Relaxed structures from a DFT study of N on O's site near the interface of amorphous SiO2 on amorphous InGaZnO4

They can include metastable forms and reference structures, such as a clean host or a free molecule. Learned potentials proposed many of the starting structures, and made any amorphous part.

A periodic cell (Ga20In20NO149Si35Zn20, charge +4, net moment 1 μB), relaxed in r2SCAN:
245
Lattice="11 0 0 0 11 0 0 0 26.3236" pbc="T T T"
O 6.922 4.541 0.014
Si 9.316 10.083 0.109
O 4.753 10.263 0.113
O 7.635 9.97 0.182
O 6.765 1.887 0.442
O 9.769 0.552 0.513
O 1.563 7.483 0.52
Zn 8.858 2.161 0.617
O 4.686 3.741 0.588
Zn 0.459 5.809 0.598
Ga 6.291 0.152 0.734
O 2.204 2.513 0.755
O 2.092 10.408 0.826
In 5.405 5.799 0.89
O 9.541 6.031 1.006
O 6.601 7.502 1.161
O 9.998 9.055 1.196
In 8.588 7.592 1.864
Ga 0.964 8.753 1.872
Zn 3.038 3.881 1.976
In 1.923 1.006 2.199
O 9.08 3.215 2.208
O 1.081 4.736 2.196
O 6.073 10.794 2.51
Zn 4.637 9.383 2.645
O 4.322 5.417 2.673
O 2.782 8.469 2.834
Ga 10.732 3.613 2.876
O 0.026 7.503 3.08
O 6.03 2.863 3.191
O 0.763 10.247 3.159
O 3.533 10.939 3.342
O 0.483 2.018 3.354
Zn 7.872 2.481 3.479
O 3.17 2.552 3.469
Zn 3.696 6.989 3.732
O 8.163 8.554 3.679
Ga 5.562 4.534 3.786
O 7.024 5.658 3.941
Zn 0.838 5.915 3.855
Zn 7.422 10.304 3.858
In 5.045 1.223 4.006
Ga 2.282 9.836 4.151
O 8.576 0.839 4.256
O 5.187 8.213 4.282
O 10.392 4.525 4.514
In 10.669 0.609 4.668
In 9.993 8.192 4.749
O 2.424 6.161 4.941
Zn 6.865 7.427 4.897
Ga 2.574 2.217 5.185
O 6.193 10.907 5.296
O 1.766 0.569 5.438
In 8.434 4.928 5.358
O 4.785 4.606 5.459
O 7.306 3.157 5.612
O 2.687 9.014 5.719
O 8.577 6.975 5.81
O 10.569 9.845 5.771
O 4.279 1.899 5.945
Zn 5.038 9.341 5.967
O 0.171 7.02 6.11
O 1.883 3.56 6.309
Zn 10.884 3.661 6.334
Ga 3.174 4.989 6.289
In 7.904 1.222 6.361
O 10.115 1.851 6.353
Ga 1.905 7.506 6.45
Ga 5.643 3.505 6.727
O 6.265 7.952 6.924
O 9.45 4.792 7.276
In 2.039 10.486 7.264
O 3.031 6.418 7.428
Ga 10.036 6.617 7.541
O 8.181 10.532 7.542
O 6.152 1.844 7.648
Zn 10.045 9.815 7.625
O 4.285 10.151 7.585
Ga 4.529 0.975 7.678
O 6.568 4.889 7.725
O 4.008 3.919 7.902
Ga 7.537 8.849 7.928
O 1.54 8.648 8.186
O 2.764 1.254 8.271
Zn 5.654 6.592 8.325
O 9.231 8.115 8.284
Zn 10.345 1.669 8.353
Ga 2.395 3.05 8.43
O 0.306 0.004 8.495
O 8.493 2.233 8.511
Ga 7.957 4.028 8.629
O 0.553 3.234 8.754
O 0.394 6.141 8.781
Ga 6.851 1.464 9.425
In 2.294 6.975 9.366
O 4.378 7.629 9.442
O 6.864 9.073 9.641
O 5.068 0.703 9.726
Ga 10.787 4.666 9.654
Zn 4.842 4.129 9.803
In 4.783 9.609 9.774
O 8.956 4.95 9.888
O 6.604 3.256 10.048
Zn 0.897 9.614 9.951
O 3.133 3.071 10.242
O 6.255 6.059 10.441
O 3.432 5.596 10.575
O 2.817 10.103 10.689
O 10.294 10.319 10.808
O 7.656 0.679 10.923
In 3.083 1.122 10.858
In 8.365 9.539 10.994
O 1.362 8.011 11.065
Ga 7.944 5.891 11.154
O 0.481 4.949 11.349
Ga 4.752 6.764 11.261
O 9.693 2.506 11.415
Zn 2.342 4.281 11.529
O 8.941 7.355 11.656
Ga 10.53 0.887 11.802
O 1.219 1.603 11.859
In 7.661 2.609 11.919
O 4.77 8.53 11.979
In 0.153 6.91 12.367
O 7.739 4.667 12.53
Zn 10.427 3.886 12.599
In 2.692 8.941 12.69
O 5.712 2.689 12.841
O 3.576 1.166 12.947
O 7.566 9.456 12.931
O 4.528 5.797 13.041
O 9.876 0.027 13.357
O 2.158 6.872 13.387
O 2.469 4.162 13.459
Ga 5.747 9.13 13.527
Zn 8.525 7.86 13.615
O 1.351 10.215 13.639
O 5.884 0.121 13.654
Si 4.992 1.462 13.668
In 6.051 4.539 13.747
O 10.234 5.525 13.667
O 10.413 8.396 13.684
Zn 7.878 0.153 13.917
In 1.804 1.986 13.878
Si 3.089 5.632 13.902
O 10.76 2.682 14.049
O 8.155 2.079 14.05
Si 10.842 9.902 14.101
O 6.604 7.608 14.35
O 4.067 9.112 14.454
Si 9.422 2.554 14.98
O 4.662 2.099 15.115
Si 9.782 5.466 15.229
O 8.653 6.651 15.435
O 9.092 4.04 15.537
O 3.472 5.633 15.474
O 6.399 5.213 15.569
Si 6.999 6.688 15.653
O 10.44 10.066 15.672
O 1.767 1.796 15.848
Si 4.001 9.535 16.043
O 9.677 1.543 16.199
O 0.061 5.707 16.153
O 5.378 10.374 16.257
O 7.912 10.666 16.303
O 2.648 10.337 16.36
Si 9.507 10.989 16.61
Si 4.798 2.218 16.744
Si 2.295 0.807 16.985
Si 3.618 5.093 17.016
O 6.609 7.385 17.038
O 6.284 1.65 17.108
O 4.488 3.744 17.06
O 4.131 8.313 17.067
Si 6.536 0.04 17.154
O 3.727 1.336 17.558
O 2.119 4.87 17.583
Si 0.631 5.515 17.65
Si 5.226 7.46 17.902
O 4.478 6.039 18.015
O 1.255 0.738 18.206
O 9.832 10.757 18.156
O 0.712 7.002 18.284
O 10.626 4.58 18.508
O 6.559 10.514 18.672
Si 10.873 0.66 19.033
O 10.127 2.081 19.225
O 5.724 8.098 19.307
N 5.764 3.272 19.443
O 2.715 8.132 19.646
Si 1.286 7.371 19.74
Si 10.387 3.575 19.754
Si 5.92 9.624 19.873
O 4.41 10.05 20.294
O 3.196 3.865 20.357
O 1.52 5.984 20.528
O 0.277 8.344 20.545
O 0.164 10.989 20.455
O 0.706 3.494 20.676
O 9.169 4.105 20.712
Si 4.736 3.967 20.756
O 5.12 5.517 20.903
Si 3.39 8.943 20.885
Si 1.872 4.512 21.048
O 6.781 9.77 21.225
Si 0.634 9.727 21.331
O 2.22 9.73 21.665
O 4.106 7.838 21.861
O 5.052 3.082 22.055
Si 5.014 6.541 22.157
Si 8.889 3.97 22.297
O 6.534 6.973 22.43
O 7.616 3.025 22.566
O 2.077 4.648 22.641
O 10.886 9.8 22.742
O 6.111 0.84 22.823
Si 6.794 10.367 22.752
O 8.953 8.036 22.881
Si 6.186 2.425 23.017
O 10.224 3.429 23.029
O 8.581 5.402 23.073
O 8.37 10.605 23.093
Si 7.897 6.89 23.245
O 4.421 5.656 23.413
Si 9.481 9.484 23.414
O 6.108 9.393 23.828
Si 2.97 5.066 23.905
O 5.829 2.857 24.541
Si 10.625 3.418 24.595
O 2.323 6.334 24.708
O 3.018 3.714 24.821
O 0.795 2.346 24.854
O 7.595 6.936 24.856
O 9.736 9.467 25.009
O 2.838 9.082 25.076
O 3.039 0.92 25.173
O 10.915 4.922 25.2
O 9.194 3.145 25.364
Si 2.306 2.376 25.454
In 8.726 5.267 25.608
In 6.168 8.457 25.612
Si 2.747 7.562 25.683
Si 3.158 10.457 25.911
Si 5.991 3.202 26.11
O 4.303 7.259 26.151

A periodic cell (Ga20In20NO149Si35Zn20, net moment 1 μB), relaxed in r2SCAN:
245
Lattice="11 0 0 0 11 0 0 0 26.3236" pbc="T T T"
Si 9.322 10.091 0.117
O 4.76 10.304 0.063
O 7.631 9.977 0.185
O 6.726 1.9 0.393
O 9.766 0.561 0.469
O 1.55 7.492 0.531
Zn 8.841 2.16 0.621
O 4.649 3.754 0.563
Zn 0.456 5.795 0.606
Ga 6.286 0.168 0.735
O 2.167 2.522 0.738
O 2.111 10.451 0.817
In 5.405 5.801 0.924
O 9.549 6.025 1.015
O 6.645 7.473 1.158
O 10.003 9.038 1.177
In 8.634 7.577 1.914
Ga 0.921 8.726 1.917
Zn 3 3.892 1.99
In 1.901 1.017 2.206
O 9.042 3.245 2.198
O 1.064 4.742 2.21
O 6.064 10.791 2.497
O 4.31 5.41 2.678
Zn 4.628 9.384 2.712
O 2.719 8.465 2.838
Ga 10.688 3.623 2.876
O 10.961 7.483 3.097
O 0.74 10.254 3.143
O 6.006 2.849 3.165
O 0.449 2.024 3.332
O 3.519 10.938 3.332
O 3.143 2.545 3.449
Zn 7.864 2.494 3.495
Zn 3.669 6.998 3.749
O 8.165 8.552 3.687
Ga 5.562 4.517 3.789
O 7.023 5.634 3.921
Zn 0.8 5.915 3.923
Zn 7.41 10.293 3.875
In 5.043 1.212 4.014
O 8.562 0.829 4.244
Ga 2.254 9.852 4.16
O 5.143 8.221 4.262
O 10.363 4.534 4.515
In 10.648 0.614 4.665
In 9.963 8.184 4.803
O 2.428 6.138 4.937
Zn 6.837 7.407 4.886
Ga 2.565 2.216 5.18
O 6.165 10.889 5.286
O 1.76 0.564 5.398
In 8.401 4.943 5.395
O 4.775 4.586 5.453
O 7.296 3.148 5.577
O 2.658 9.011 5.71
O 10.587 9.845 5.776
O 4.268 1.896 5.922
O 8.6 6.962 5.866
Zn 5.036 9.312 5.974
O 0.201 6.997 6.104
O 10.118 1.863 6.317
O 1.874 3.565 6.28
Zn 10.877 3.658 6.341
Ga 3.166 4.985 6.288
In 7.933 1.237 6.368
Ga 1.903 7.529 6.518
Ga 5.64 3.504 6.737
O 6.22 7.936 6.943
O 9.456 4.771 7.297
In 2.002 10.487 7.257
O 3.029 6.392 7.446
Ga 10.012 6.622 7.511
O 8.174 10.496 7.477
O 6.145 1.826 7.615
O 4.251 10.141 7.574
Ga 4.516 0.961 7.667
O 6.604 4.907 7.655
Zn 10.045 9.826 7.651
O 4.014 3.906 7.904
Ga 7.524 8.821 7.89
O 2.753 1.265 8.203
O 1.574 8.615 8.176
Zn 10.37 1.659 8.35
O 9.224 8.118 8.292
Ga 2.403 3.037 8.449
Zn 5.666 6.597 8.361
O 8.499 2.217 8.456
O 0.327 10.995 8.47
Ga 7.968 4.023 8.605
O 0.565 3.249 8.747
O 0.369 6.15 8.78
Ga 6.832 1.457 9.41
In 2.289 6.958 9.402
O 4.359 7.618 9.487
O 6.847 9.072 9.602
O 5.042 0.703 9.685
Ga 10.779 4.67 9.664
In 4.767 9.6 9.74
Zn 4.848 4.102 9.843
O 6.631 3.29 9.926
O 8.945 4.899 9.93
Zn 0.929 9.641 9.981
O 3.136 3.034 10.246
O 6.274 6.08 10.425
O 3.475 5.555 10.582
O 2.846 10.108 10.726
O 7.678 0.683 10.853
In 8.365 9.612 10.903
O 10.313 10.317 10.851
In 3.144 1.117 10.955
O 1.385 7.996 11.087
Ga 7.923 5.836 11.219
O 0.534 4.965 11.328
Ga 4.776 6.722 11.315
O 9.771 2.514 11.412
Zn 2.364 4.261 11.531
O 8.959 7.292 11.662
Ga 10.572 0.889 11.814
In 7.74 2.651 11.809
O 1.272 1.592 11.947
O 4.766 8.493 12.029
O 5.713 2.494 12.347
In 0.139 6.899 12.348
Zn 10.568 3.831 12.615
O 7.61 4.634 12.586
In 2.698 8.922 12.711
O 7.575 9.467 12.829
O 3.602 1.091 13.037
O 4.568 5.711 13.074
O 9.923 0.052 13.402
O 2.185 6.855 13.387
Si 5.102 1.521 13.528
O 2.453 4.157 13.461
Ga 5.755 9.183 13.523
O 10.233 5.495 13.647
Zn 8.51 7.886 13.553
O 5.925 0.12 13.666
Zn 7.907 0.2 13.713
O 10.405 8.388 13.689
O 1.372 10.163 13.73
In 5.953 4.207 13.888
Si 3.115 5.614 13.893
In 1.897 2.011 13.971
O 8.209 2.097 14.002
O 10.853 2.675 14.139
Si 10.841 9.885 14.129
O 6.639 7.735 14.39
O 4.069 9.175 14.493
O 5.076 2.523 14.771
Si 9.458 2.541 14.968
Si 9.757 5.45 15.193
O 8.648 6.641 15.414
O 9.092 4.02 15.536
O 6.356 5.28 15.533
O 3.421 5.639 15.483
Si 6.992 6.716 15.619
O 10.407 10.029 15.7
O 2.103 1.991 15.951
O 0.035 5.696 16.136
Si 4.042 9.634 16.065
O 9.699 1.535 16.206
O 5.402 10.483 16.268
O 7.919 10.692 16.449
O 2.744 10.488 16.477
Si 9.515 10.989 16.64
O 4.398 3.718 17.032
Si 3.591 5.098 17.006
O 6.629 7.397 17.037
Si 2.481 0.975 17.113
O 4.169 8.397 17.086
Si 6.529 0.112 17.212
O 6.33 1.712 17.301
O 2.092 4.929 17.622
Si 0.588 5.522 17.631
Si 5 2.483 17.861
Si 5.239 7.475 17.874
O 3.823 1.372 17.952
O 4.459 6.071 17.979
O 1.292 0.916 18.21
O 9.936 10.767 18.175
O 0.604 7.013 18.276
O 10.592 4.58 18.5
O 6.482 10.516 18.721
Si 10.931 0.725 19.03
O 10.096 2.094 19.253
N 5.482 3.221 19.327
O 5.71 8.071 19.317
O 2.621 8.098 19.636
Si 1.16 7.4 19.728
Si 10.354 3.595 19.759
Si 5.866 9.595 19.892
O 4.346 9.982 20.321
O 3.132 4.075 20.447
O 0.266 0.073 20.462
O 0.172 8.439 20.476
O 1.302 6.054 20.601
O 0.67 3.526 20.685
Si 4.721 3.923 20.661
O 9.129 4.122 20.706
O 5.248 5.441 20.897
Si 3.334 8.858 20.884
Si 1.772 4.603 21.106
Si 0.605 9.761 21.322
O 6.72 9.75 21.251
O 2.177 9.631 21.703
O 4.053 7.724 21.811
O 4.991 3.024 21.982
Si 5.008 6.457 22.122
Si 8.835 3.973 22.288
O 7.559 3.03 22.547
O 6.478 6.991 22.483
O 1.92 4.729 22.705
O 10.827 9.838 22.714
O 6.07 0.834 22.834
Si 6.748 10.363 22.772
O 8.915 8.046 22.862
Si 6.116 2.432 22.977
O 10.17 3.433 23.021
O 8.54 5.415 23.035
O 8.328 10.611 23.089
Si 7.869 6.893 23.252
O 4.37 5.586 23.363
Si 9.438 9.492 23.415
Si 2.916 5.074 23.912
O 6.085 9.389 23.856
O 5.763 2.879 24.501
Si 10.578 3.437 24.593
O 2.349 6.358 24.739
O 0.747 2.349 24.833
O 2.97 3.708 24.799
O 7.61 6.942 24.863
O 9.708 9.457 24.999
O 3.006 0.935 25.136
O 2.834 9.094 25.087
O 10.912 4.927 25.193
O 9.143 3.164 25.343
Si 2.256 2.378 25.443
In 8.716 5.264 25.65
Si 2.75 7.585 25.721
In 6.19 8.463 25.65
Si 3.16 10.485 25.905
Si 5.945 3.213 26.074
O 4.306 7.286 26.194
O 6.874 4.555 26.29

A periodic cell (Ga20In20NO149Si35Zn20, charge +1, net moment 2 μB), relaxed in r2SCAN:
245
Lattice="11 0 0 0 11 0 0 0 26.3236" pbc="T T T"
Si 9.326 10.097 0.123
O 4.754 10.302 0.088
O 7.634 9.981 0.194
O 6.725 1.903 0.396
O 9.771 0.564 0.482
O 1.559 7.489 0.536
Zn 8.844 2.162 0.618
O 4.645 3.759 0.569
Zn 0.462 5.798 0.607
Ga 6.288 0.17 0.74
O 2.162 2.521 0.742
O 2.101 10.442 0.826
In 5.41 5.806 0.932
O 9.558 6.024 1.032
O 6.65 7.478 1.17
O 10.01 9.042 1.18
In 8.641 7.582 1.918
Ga 0.927 8.738 1.909
Zn 3.01 3.891 1.987
In 1.903 1.018 2.209
O 9.057 3.243 2.198
O 1.076 4.745 2.213
O 6.071 10.803 2.506
O 4.318 5.416 2.687
Zn 4.631 9.392 2.702
O 2.727 8.47 2.839
Ga 10.7 3.626 2.879
O 10.975 7.493 3.1
O 6.02 2.857 3.173
O 0.744 10.26 3.154
O 3.523 10.943 3.339
O 0.471 2.037 3.358
O 3.16 2.55 3.452
Zn 7.875 2.498 3.49
Zn 3.68 7.005 3.749
O 8.173 8.555 3.697
Ga 5.571 4.524 3.795
O 7.032 5.642 3.932
Zn 0.816 5.921 3.907
Zn 7.421 10.299 3.869
In 5.048 1.22 4.012
O 8.573 0.837 4.25
Ga 2.262 9.848 4.157
O 5.15 8.236 4.263
O 10.373 4.539 4.52
In 10.657 0.615 4.667
In 9.974 8.187 4.803
O 2.433 6.149 4.943
Zn 6.843 7.413 4.887
Ga 2.569 2.221 5.176
O 6.186 10.905 5.292
O 1.763 0.571 5.412
In 8.412 4.947 5.396
O 4.783 4.591 5.459
O 7.305 3.154 5.592
O 2.658 9.017 5.716
O 10.576 9.852 5.785
O 4.272 1.898 5.928
O 8.613 6.966 5.884
Zn 5.05 9.323 5.968
O 0.206 7.011 6.116
O 10.121 1.865 6.33
O 1.883 3.565 6.29
Zn 10.885 3.666 6.333
Ga 3.173 4.988 6.289
In 7.921 1.229 6.361
Ga 1.913 7.525 6.505
Ga 5.65 3.508 6.739
O 6.226 7.941 6.94
O 9.462 4.77 7.307
In 2.02 10.492 7.256
O 3.034 6.398 7.447
Ga 10.008 6.632 7.51
O 8.168 10.513 7.512
O 6.153 1.832 7.626
O 4.265 10.146 7.571
Ga 4.528 0.967 7.664
O 6.605 4.908 7.672
Zn 10.04 9.837 7.65
O 4.021 3.913 7.908
Ga 7.526 8.824 7.89
O 2.768 1.26 8.232
O 1.583 8.633 8.193
Zn 10.376 1.672 8.342
Zn 5.66 6.599 8.348
O 9.229 8.132 8.309
Ga 2.414 3.041 8.449
O 0.33 0.005 8.475
O 8.51 2.215 8.475
Ga 7.977 4.024 8.605
O 0.576 3.25 8.756
O 0.366 6.162 8.784
Ga 6.852 1.445 9.415
In 2.291 6.954 9.397
O 4.362 7.615 9.485
O 6.848 9.055 9.605
O 5.067 0.693 9.698
Ga 10.781 4.675 9.656
In 4.772 9.595 9.733
Zn 4.864 4.112 9.835
O 6.643 3.277 9.938
O 8.947 4.897 9.94
Zn 0.935 9.625 9.955
O 3.157 3.04 10.248
O 6.263 6.06 10.428
O 3.464 5.563 10.585
O 2.847 10.105 10.719
O 10.323 10.307 10.82
O 7.701 0.67 10.878
In 3.155 1.115 10.932
In 8.388 9.551 10.889
O 1.377 8.006 11.081
Ga 7.917 5.843 11.213
O 0.535 4.965 11.325
Ga 4.77 6.723 11.311
O 9.779 2.513 11.397
Zn 2.367 4.258 11.526
O 8.951 7.305 11.652
Ga 10.579 0.884 11.785
In 7.753 2.677 11.801
O 1.277 1.585 11.924
O 4.761 8.49 12.03
In 0.145 6.895 12.345
O 5.731 2.498 12.37
Zn 10.578 3.828 12.607
O 7.615 4.65 12.592
In 2.696 8.931 12.703
O 7.571 9.453 12.814
O 3.61 1.093 13.025
O 4.564 5.707 13.075
O 9.919 0.041 13.362
O 2.183 6.859 13.374
Si 5.105 1.511 13.533
O 2.447 4.156 13.46
Ga 5.751 9.175 13.52
Zn 7.908 0.207 13.63
O 10.236 5.49 13.638
Zn 8.51 7.882 13.56
O 5.928 0.111 13.665
O 10.404 8.386 13.676
O 1.367 10.172 13.723
In 1.891 1.998 13.946
In 5.953 4.212 13.882
Si 3.107 5.615 13.885
O 8.207 2.089 13.983
O 10.848 2.662 14.124
Si 10.835 9.886 14.113
O 6.638 7.73 14.386
O 4.068 9.178 14.493
O 5.083 2.514 14.781
Si 9.453 2.531 14.956
Si 9.755 5.44 15.182
O 8.645 6.633 15.399
O 9.084 4.012 15.518
O 6.347 5.276 15.536
O 3.407 5.656 15.479
Si 6.991 6.71 15.617
O 10.386 10.032 15.678
O 2.094 1.974 15.926
O 0.03 5.682 16.13
Si 4.036 9.632 16.065
O 9.684 1.529 16.197
O 5.378 10.508 16.277
O 2.722 10.465 16.476
O 7.907 10.685 16.465
Si 9.503 10.984 16.635
O 4.384 3.733 17.015
Si 3.575 5.124 17.001
O 6.635 7.393 17.035
Si 2.443 0.953 17.09
O 4.179 8.397 17.085
Si 6.523 0.105 17.221
O 6.329 1.721 17.308
O 2.087 4.939 17.627
Si 0.572 5.517 17.631
Si 4.965 2.462 17.781
O 3.802 1.362 17.916
Si 5.248 7.476 17.875
O 4.465 6.069 17.977
O 1.275 0.923 18.201
O 9.934 10.755 18.166
O 0.574 7.004 18.277
O 10.584 4.561 18.491
O 6.462 10.529 18.733
Si 10.918 0.717 19.029
O 10.078 2.082 19.252
N 5.346 3.184 19.316
O 5.72 8.069 19.316
O 2.598 8.077 19.632
Si 1.128 7.397 19.73
Si 10.345 3.582 19.756
Si 5.854 9.593 19.9
O 4.325 9.968 20.306
O 0.271 0.072 20.457
O 3.124 4.119 20.477
O 0.148 8.444 20.473
O 1.256 6.053 20.611
O 0.67 3.51 20.673
Si 4.696 3.947 20.716
O 9.124 4.112 20.702
O 5.298 5.431 20.898
Si 3.317 8.842 20.874
Si 1.734 4.611 21.124
Si 0.595 9.759 21.323
O 6.697 9.753 21.261
O 2.166 9.612 21.702
O 4.051 7.706 21.788
O 4.994 3.005 21.982
Si 5.015 6.458 22.124
Si 8.835 3.974 22.29
O 7.554 3.031 22.541
O 6.473 6.995 22.506
O 1.886 4.724 22.72
O 10.819 9.848 22.714
O 6.064 0.833 22.85
Si 6.739 10.36 22.785
O 8.913 8.05 22.868
Si 6.123 2.426 22.995
O 10.17 3.435 23.019
O 8.537 5.417 23.024
O 8.319 10.61 23.093
O 4.352 5.561 23.33
Si 7.873 6.893 23.262
Si 9.434 9.497 23.421
Si 2.903 5.066 23.915
O 6.075 9.388 23.869
O 5.764 2.892 24.507
Si 10.575 3.437 24.594
O 2.357 6.357 24.74
O 0.742 2.347 24.835
O 2.968 3.7 24.797
O 7.62 6.937 24.873
O 9.708 9.465 25.003
O 3.002 0.93 25.147
O 2.838 9.092 25.092
O 10.911 4.925 25.199
O 9.137 3.165 25.337
Si 2.25 2.372 25.447
In 8.72 5.263 25.669
Si 2.757 7.583 25.724
In 6.198 8.463 25.661
Si 3.157 10.48 25.915
Si 5.944 3.218 26.085
O 4.315 7.283 26.192
O 6.875 4.557 26.305

A periodic cell (Ga20In20NO149Si35Zn20, charge +3), relaxed in r2SCAN:
245
Lattice="11 0 0 0 11 0 0 0 26.3236" pbc="T T T"
Si 9.303 10.109 0.128
O 6.686 1.903 0.204
O 7.612 9.98 0.213
O 4.693 10.273 0.202
O 9.728 0.576 0.524
O 4.652 3.761 0.481
O 1.582 7.466 0.514
Zn 8.799 2.18 0.56
Zn 0.479 5.794 0.589
Ga 6.263 0.2 0.696
O 2.166 2.522 0.735
O 2.018 10.416 0.81
In 5.433 5.772 0.883
O 9.569 5.992 1.032
O 6.688 7.429 1.149
O 10.014 9.044 1.16
In 8.671 7.571 1.915
Ga 0.931 8.762 1.862
Zn 3.016 3.894 1.957
In 1.863 1.022 2.188
O 9.046 3.23 2.17
O 1.081 4.745 2.204
O 6.078 10.896 2.484
Zn 4.607 9.451 2.585
O 4.319 5.417 2.651
Ga 10.692 3.634 2.848
O 2.712 8.489 2.811
O 10.968 7.508 3.079
O 6.035 2.896 3.167
O 0.723 10.268 3.166
O 3.502 10.967 3.296
O 0.467 2.054 3.366
O 3.171 2.571 3.443
Zn 7.873 2.482 3.466
Zn 3.689 7.028 3.688
O 8.188 8.595 3.678
Ga 5.563 4.555 3.786
Zn 7.401 10.326 3.832
O 7.023 5.676 3.915
Zn 0.824 5.937 3.872
In 5.02 1.263 3.968
Ga 2.264 9.857 4.13
O 5.153 8.292 4.179
O 8.559 0.85 4.271
O 10.362 4.554 4.486
In 10.656 0.622 4.672
Zn 6.852 7.463 4.819
In 9.998 8.218 4.791
O 2.439 6.196 4.93
Ga 2.551 2.247 5.156
In 8.417 4.963 5.343
O 6.16 10.942 5.256
O 1.767 0.593 5.413
O 4.789 4.639 5.465
O 7.288 3.186 5.632
O 2.689 9.056 5.702
O 8.622 6.983 5.848
O 10.584 9.869 5.815
O 4.267 1.942 5.927
Zn 5.02 9.376 5.894
O 0.234 7.035 6.117
O 1.847 3.602 6.232
O 10.109 1.868 6.341
Zn 10.861 3.67 6.292
Ga 3.144 4.983 6.253
In 7.908 1.24 6.374
Ga 1.956 7.547 6.473
Ga 5.624 3.501 6.725
O 6.198 7.972 6.841
In 1.983 10.511 7.249
O 9.431 4.779 7.278
O 3.198 6.458 7.396
Ga 10.011 6.63 7.482
O 8.109 10.498 7.523
Ga 4.508 0.982 7.644
O 4.282 10.159 7.552
O 6.132 1.841 7.651
Zn 9.99 9.849 7.667
O 6.473 4.882 7.797
O 3.958 3.942 7.915
Ga 7.497 8.777 7.888
Zn 5.286 6.604 7.956
O 1.633 8.627 8.191
O 2.764 1.261 8.261
Zn 10.378 1.681 8.345
O 9.212 8.11 8.292
O 8.491 2.216 8.483
Ga 2.426 3.041 8.531
O 0.309 10.991 8.493
Ga 7.949 4.024 8.603
O 0.411 6.138 8.739
O 0.589 3.237 8.794
Ga 6.852 1.424 9.417
In 2.289 6.968 9.384
O 4.41 7.591 9.474
Ga 10.796 4.685 9.646
O 6.842 9.005 9.617
O 5.06 0.682 9.728
In 4.777 9.596 9.693
Zn 4.932 4.198 9.816
O 8.957 4.933 9.879
Zn 0.944 9.631 9.986
O 6.643 3.209 10.055
O 3.216 3.057 10.309
O 3.394 5.619 10.628
O 6.205 5.838 10.732
O 2.869 10.088 10.736
O 10.296 10.26 10.843
O 7.624 0.625 10.922
In 3.188 1.103 10.943
In 8.352 9.534 10.921
O 1.409 7.977 11.129
Ga 7.975 5.842 11.18
Ga 4.747 6.769 11.266
O 9.736 2.456 11.407
O 0.486 4.947 11.354
Zn 2.337 4.265 11.543
O 8.948 7.324 11.665
Ga 10.559 0.845 11.779
O 1.277 1.511 11.881
In 7.709 2.559 11.872
O 4.777 8.493 12.048
In 0.179 6.874 12.396
Zn 10.376 3.867 12.592
O 7.909 4.593 12.573
In 2.718 8.88 12.702
O 5.782 2.7 12.893
O 7.546 9.457 12.892
O 3.641 1.222 13.087
O 4.526 5.777 13.146
O 9.954 0.017 13.404
O 2.468 4.114 13.489
O 2.172 6.823 13.55
Zn 8.539 7.871 13.577
Ga 5.78 9.122 13.551
In 6.154 4.601 13.67
O 10.258 5.508 13.7
O 10.418 8.366 13.708
O 1.415 10.137 13.704
O 5.92 0.157 13.831
Zn 7.939 0.159 13.763
Si 5.069 1.526 13.776
In 1.788 1.976 13.878
Si 3.101 5.553 13.961
O 8.198 2.047 14.056
O 10.8 2.679 14.086
Si 10.89 9.861 14.124
O 6.69 7.597 14.397
O 4.131 9.111 14.515
Si 9.462 2.501 14.991
O 4.812 2.278 15.247
Si 9.816 5.408 15.247
O 8.699 6.578 15.535
O 9.134 3.982 15.583
O 6.392 5.187 15.576
O 3.521 5.383 15.575
Si 7.056 6.641 15.684
O 10.527 10.006 15.71
O 1.889 1.804 15.861
O 0.133 5.636 16.147
Si 4.051 9.513 16.091
O 9.692 1.466 16.206
O 2.712 10.323 16.448
O 5.415 10.346 16.4
O 8.001 10.503 16.442
Si 9.584 10.913 16.643
Si 4.984 2.086 16.836
Si 2.352 0.813 17.003
O 6.646 7.331 17.079
O 4.153 8.246 17.078
O 6.455 1.558 17.173
Si 3.568 5.168 17.152
Si 6.652 10.93 17.249
O 3.796 1.35 17.591
O 4.67 3.671 17.635
O 2.115 4.869 17.727
Si 0.589 5.509 17.675
Si 5.28 7.464 17.932
O 4.511 6.037 18.093
O 1.337 0.811 18.243
O 9.967 10.715 18.186
O 0.655 7.004 18.278
O 10.575 4.574 18.496
O 6.604 10.486 18.788
N 5.194 3.396 18.868
Si 10.94 0.692 19.046
O 10.12 2.077 19.184
O 5.748 8.081 19.341
Si 10.355 3.562 19.742
O 2.638 8.069 19.665
Si 1.155 7.416 19.755
Si 5.898 9.598 19.948
O 4.356 9.99 20.276
O 3.111 4.175 20.385
O 0.253 0.108 20.501
Si 4.695 4.097 20.486
O 0.179 8.48 20.467
O 0.694 3.491 20.636
O 1.229 6.059 20.623
O 9.14 4.096 20.679
O 5.283 5.56 20.779
Si 3.343 8.883 20.889
Si 1.727 4.611 21.104
O 6.707 9.714 21.318
Si 0.608 9.788 21.346
O 5.191 3.046 21.594
O 2.188 9.665 21.692
O 4.08 7.768 21.823
Si 5.023 6.489 22.1
Si 8.876 3.994 22.276
O 7.611 3.045 22.54
O 6.479 6.992 22.52
O 6.047 0.877 22.729
O 1.903 4.684 22.69
O 10.835 9.859 22.736
Si 6.13 2.476 22.821
O 8.902 8.104 22.834
Si 6.74 10.411 22.805
O 10.218 3.463 22.996
O 8.582 5.452 22.979
O 8.322 10.668 23.094
O 4.356 5.512 23.234
Si 7.905 6.916 23.238
Si 9.428 9.539 23.417
Si 2.921 5.042 23.881
O 6.068 9.493 23.932
O 5.666 2.953 24.314
Si 10.602 3.442 24.576
O 2.401 6.344 24.698
O 0.746 2.331 24.83
O 2.966 3.679 24.767
O 7.675 6.968 24.852
O 9.682 9.5 25.001
O 2.843 9.08 25.087
O 3.005 0.908 25.168
O 10.938 4.928 25.185
O 9.156 3.177 25.305
Si 2.254 2.359 25.438
In 8.739 5.274 25.644
Si 2.781 7.562 25.702
In 6.233 8.444 25.657
Si 5.906 3.231 25.907
Si 3.123 10.456 25.933
O 6.855 4.559 26.133
O 4.343 7.273 26.166
